crystal & symmetry & method & bulk modulus B [GPa] \\
\hline
RbCuC$_{2}$ & No. 123 & DFT-LDA & 39 \\